FeB in Cmcm, (111) surface, ending in B over Fe by r2SCAN meta-GGA -> E_vac − EF 5.03 eV [experiment: FeB (Pnma): work function 3.6 eV]
cubic Laves phase Ni2Sc(110) surface, half a layer of Ni termination above ScNi by r2SCAN meta-GGA -> E_vac − EF 3.99 eV